DD-RSH-CAM gives K on Hf's site in HfZrO4 in P21 (an ordered alloy) a d_min(K–O), q = -3 of 2.29 Å and a K displacement from the ideal lattice site, charge state -3 of 0.10 Å.